* (0 1 0) WCrGe₂Si₂ surface in Amm2, no. 38, slab thickness = 9.1 Å: PBEsol (remark: doubtful: it includes the strain energy of another functional's geometry) surface energy 2.08 J m-2
* (1 1 0) cubic aluminium phosphide surface, slab thickness = 13.5 Å: r²SCAN surface energy 1.04 J m-2
* strontium digallide in P6/mmm, no. 191, neutral Vac_Ga, supercell of 24 atoms: r²SCAN average outward relaxation of the first-neighbor shell around the defect 0.082 Å, displacement d_max of the most displaced host atom 0.082 Å
* NbWS₂Se₂ in P3m1, no. 156, neutral Vac_Se (next to 3 W), 24-atom simulation cell, with respect to the elemental phases: MACE-MPA-0 (machine-learned potential) (remark: doubtful: it includes the strain energy of another functional's geometry) E_form 2.37 eV
* ordered Sc₀.₄In₀.₄Al₀.₂N in Imm2, no. 44: PBE formation energy -0.78 eV per atom
* CuNi₃, slab model of the (111) surface, ~8 Å thick, outermost Cu replaced by Pt: AM05 work function 5.32 eV
* (1 0 0) ordered Ga₀.₅Al₀.₅P surface in P4̄m2, no. 115, slab thickness = 13.4 Å: LDA average nearest-neighbour interatomic distance 2.326 Å, slab thickness between the outermost nuclei 11.89 Å, minimum nearest-neighbour distance 2.300 Å
* ordered Sn₀.₅Si₀.₅O₂ in Cmmm, no. 65, N_O (3-fold site), substitution level 1/16: mBJ total spin moment per cell 1 Bohr magnetons, largest on-site spin moment 0.633 Bohr magnetons
* ordered Ge₀.₂₅Si₀.₇₅O₂ in P4̄, no. 81, B_Si (site 2 of 2), substitution level 1/6: r²SCAN total spin moment per cell 1 Bohr magnetons, largest on-site spin moment 0.190 Bohr magnetons
* θ-CuGa₂, neutral Vac_Ga, supercell size: 24 atoms, chemical potential limit: Cu-rich: LDA E_form 1.05 eV
* TaCo₂Ag in P4/mmm, no. 123: optB86b-vdW electronic DOS in a window of about ±0.4 eV centered on the Fermi energy 0.410 states/eV per atom
* Sb, (0001) film, about 7 Å thick, with As for the outermost Sb: LDA+SOC (remark: doubtful) work function 5.22 eV
* (0 0 1) In₂WO₆ surface in P4₂/mnm, no. 136, slab thickness = 19.3 Å: PET-OMat-S (machine-learned potential) surface energy 1.16 J m-2
* Fe₂CoNi in P4/mmm, no. 123: PBEsol (remark: doubtful: it includes the strain energy of another functional's geometry) formation energy 0.04 eV per atom
* RuNiSi₂ in Pmn2₁, no. 31, Al_Si (site 2 of 2), doped with 25% aluminum: PBE lattice parameter a 3.035 Å, lattice parameter b 5.596 Å, cell parameter along the c axis 6.257 Å, average bond length at the dopant site (8 nearest neighbors) 2.533 Å, per-atom volume change ΔV/V0 2.132 %
* (0 1 0) Hf₂Ti₂CN surface in Cmmm, no. 65, slab thickness = 11.4 Å: PBE calculated bandgap 0.00 eV
* ordered Al₀.₇₅Ga₀.₂₅P in P4̄3m, no. 215: PBE calculated bandgap 1.66 eV
* YGaO₃ in R3̄c, no. 167: r²SCAN me* 0.51 mₑ
* Na2PtO3 in Fddd: revTPSS calculated largest spacing between adjacent energy levels near the Fermi level 1.591 eV, calculated occupied-unoccupied gap 1.591 eV
* ordered GaAs₀.₈Sb₀.₂ in Cm, no. 8, Si_As (site 3 of 4), substitution level 1/12: MACE-MPA-0 (machine-learned potential) energy of substitution 0.88 eV
* ordered Mg₀.₅Zn₀.₅Sn₀.₅Ge₀.₅O₃ in R3, no. 146, In_Mg, substitution level 1/4: PBE (remark: doubtful: it includes the strain energy of another functional's geometry) energy of substitution 3.97 eV
* (1 0 0) SnSi₂ surface in I4̄m2, no. 119, hydrogen-terminated film, 8.3 Å thick: HSE06@PBE conduction band minimum below the vacuum level 3.40 eV
* Al₆PN₂As₃ in P31m, no. 157: MACE-MPA-0 (machine-learned potential) formation energy -0.62 eV per atom
* TiSnSe4 in P21/m: r2SCAN+rVV10 (remark: doubtful: it includes the strain energy of another functional's geometry) formation energy -0.84 eV per atom
* (101̄1) tellurium-I surface, slab thickness = 9.5 Å: PBE conduction band minimum below the vacuum level 4.39 eV; vs measured: Te (P3121): electron affinity 4.6 eV
* (1 0 0) ordered CdS₀.₆Se₀.₄ surface in I4̄m2, no. 119, slab thickness = 6.3 Å: r²SCAN average nearest-neighbour interatomic distance 2.531 Å, slab thickness between the outermost nuclei 4.692 Å, minimum nearest-neighbour distance 2.475 Å
* GaAlN2 in P3m1, (11-20) surface, 7.9 Å film: LDA valence band maximum below the vacuum level 6.03 eV
* B₃As₂Sb in P3m1, no. 156, Te_As (site 1 of 2), substitution level 1/8: r²SCAN lattice parameter a 3.540 Å, cell parameter along the c axis 8.604 Å, average bond length at the dopant site (4 nearest neighbors) 2.273 Å, per-atom volume change ΔV/V0 2.401 %
* (1 1 0) Fe₅CoNi₄ surface in P2/m, no. 10, slab thickness = 8.5 Å: WC magnetization M 1.79 Bohr magnetons per atom
* YPb2TaO6 in Amm2: PBE (remark: without LO-TO splitting) highest phonon wavenumber at q = 0 (without LO–TO splitting) 768 cm-1
* AgLiS in F4̄3m, no. 216: SevenNet-0 (machine-learned potential) cell volume per atom 18.5 Å³/atom
* Ga3AlP2As2 in Cm, (010) surface, 8.0 Å film: HSE06@PBE calculated smallest valence-to-conduction band gap at the same k-point 2.283 eV